Simulation summary

Pb4SOSeTe [Pm, No. 6] by MACE-MPA-0 (machine-learned potential) (remark: doubtful: it includes the strain energy of another functional's geometry) -> E_f -0.59 eV per atom
Cs3CoBr5 [I4/mcm, No. 140] by GGA-PBEsol -> E_f -1.45 eV per atom
W2Co2CuAl3 [Pmmm, No. 47] by r²SCAN -> mean atomic volume 13.2 Å^3/atom
CdZnGe2O6 [R3, No. 146] by MACE-MPA-0 (machine-learned potential) -> lowest optical phonon frequency at Γ (imaginary shown as negative) 85.21 cm⁻¹
CoAl [R-3m, No. 166] by LDA (remark: doubtful: it includes the strain energy of another functional's geometry) -> E − E(CsCl-type) 401.9 meV atom⁻¹
LaYO3 [P3m1], +0.75% biaxial strain in the (10-10) plane by MACE-MPA-0 (machine-learned potential) -> mean atomic volume 15.3 Å^3/atom
VSnSe4 [P-3m1] by PBE+D3(BJ) -> net magnetic moment μ 0.18 Bohr magnetons per atom
SnMoSe3Te [P3m1, No. 156] by MACE-MPA-0 (machine-learned potential) (remark: doubtful: it includes the strain energy of another functional's geometry) -> E_f -0.26 eV per atom
As2FeAlSe6 [R3m, No. 160] by HSE -> computed bandgap 0.00 eV
WSeTe, atomically thin sheet, +4.8% in-plane biaxial strain by rev-vdW-DF2 -> lowest optical phonon frequency at Γ (imaginary shown as negative) 130.9 cm⁻¹
cubic perovskite GeTiO3 by HSEsol -> computed bandgap 3.12 eV
InGaSe2 [R3m, No. 160] by PBE+D3 (remark: without LO-TO splitting) -> highest Γ-point phonon frequency 262 cm⁻¹
HfAu2 [I4/mmm] by rSCAN -> DOS near EF (about ±0.2 eV) 0.460 states/eV per atom, mean magnitude of the group velocity on the Fermi surface 3.141 10⁵ m/s
In3AlP2Sb2 [R3m, No. 160] by GGA-PBEsol -> stiffness matrix element C44 22.69 GPa, ν (Hill average) 0.303, empirically estimated Vickers hardness 3.679 GPa, longitudinal wave velocity of the polycrystalline aggregate 4.183 km/s, vt (polycrystal) 2.222 km/s, elastic-constant Debye temperature TD 242.1 K
Ti3NbN4 [P4/mmm] by GGA-PBE -> mean atomic volume 9.9 Å^3/atom
Ge4SSe3 [Pmc21], -3% uniaxial strain along [100] by LDA -> computed smallest direct gap 0.761 eV
orthorhombic perovskite BaTiO3 by rVV10 -> computed smallest direct gap 2.518 eV [experimental value: BaTiO3 (P4mm): smallest direct gap 3.05 eV (298 K, optical absorption)]
HgCd5Se5Te [Cm, No. 8] by PET-MAD-S 1.6 (machine-learned potential) -> mean atomic volume 30.0 Å^3/atom
Li6CSe [P-6m2], at 12 GPa by GGA-PBEsol (remark: doubtful) -> mean atomic volume 10.5 Å^3/atom
MgCdHg2Te4 [Pmm2] by GGA-PBEsol -> computed smallest direct gap 0.403 eV
TaCrN2 [P-3m1] by GGA-PBE -> DOS near EF (about ±0.2 eV) 0.621 states/eV per atom, mean magnitude of the group velocity on the Fermi surface 2.853 10⁵ m/s, spin polarization around the Fermi energy 9.32 %, maximum local spin moment 1.367 μB
MgTaOs2C4 [P4mm, No. 99] by PET-OMAD-S (machine-learned potential) -> mean atomic volume 11.6 Å^3/atom
MgZnO2 [R3m, No. 160], ε_[11-20] = +2.4%, uniaxial by rigid-ion Morse (force field) -> mean atomic volume 11.9 Å^3/atom
Ce2Sb [I4/mmm] by MACE-MPA-0 (machine-learned potential) -> E_f -0.74 eV per atom
δ-YH2 [Fm-3m] by MS2 -> DOS near EF (about ±0.2 eV) 0.219 states/eV per atom, mean magnitude of the group velocity on the Fermi surface 6.606 10⁵ m/s
AsSbSeTe2 [R3m] by LDA -> lowest optical phonon frequency at Γ (imaginary shown as negative) 52.82 cm⁻¹
AuIn [P4/mmm, No. 123] by GGA-PBEsol -> DOS near EF (about ±0.2 eV) 0.421 states/eV per atom
Sn7Si5 [P3m1, No. 156], under biaxial strain of -2% in the (0001) plane by GGA-PBE (remark: doubtful) -> strain energy per atom 7.463 meV atom⁻¹
Sc2Ge2Te5 [P-3m1, No. 164], under biaxial strain of +0.8% in the (10-10) plane by LDA -> mean atomic volume 27.5 Å^3/atom
HfCO4 [Cc, No. 9] by LDA (remark: doubtful: it includes the strain energy of another functional's geometry) -> E_f -2.50 eV per atom
MgPbO2 [P4mm, No. 99], lattice parameters set to MgSnO2 values by LDA -> conduction-band effective mass 0.36 m_e
MnCoAs [P4/nmm], +2% biaxial strain in the (001) plane, other dimensions held by GGA-PBEsol -> average nearest-neighbor distance 2.389 Å, shortest Co nearest-neighbour distance 2.362 Å, longest center-to-vertex distance in the Co coordination polyhedron 2.678 Å